Computed values

With DD-PBE0 on HSE06 geometries, we obtain for the complex formed by a Mg-on-Zr substitution and a Cl-on-O substitution (Mg<sub>Zr</sub>–Cl<sub>O</sub>) in baddeleyite (ZrO<sub>2</sub>) (charge -2, spin 1/2, on the O site with 3 Zr at a mean 2.09 Å, about C1 symmetry, nucleus: Zr with 7 O at 2.05 to 2.29 Å, 3.29 Å from the atom with the most spin) (remark: hardly checked against measurements for such a metal; the orbital term is left out, and may be large; the isotropic part lacks core polarization) a ⁹¹Zr anisotropic hyperfine coupling constant b (A∥ = a + 2b) of -1.15 MHz.